Calculated properties

DFT-PBEsol gives Ni9CoSn2 (P4/mmm, No. 123) a formation energy of -0.1 eV/atom.
optPBE-vdW predicts that Mg2LiAlTe4 (I-42m) has a formation energy of -0.9 eV/atom.
DFT (LDA) predicts that GaAlPd5Mg (I4mm, No. 107) (remark: doubtful: it includes the strain energy of another functional's geometry) has a formation energy of -0.7 eV/atom.
DFT-PBEsol gives PdNi3Co4 (P-6m2, No. 187) a unit cell dimension a of 4.998 Å, a lattice parameter c of 4.059 Å, a mass per unit volume of 9.800 g/cc and a mean distance to the closest neighbouring atom of 2.452 Å.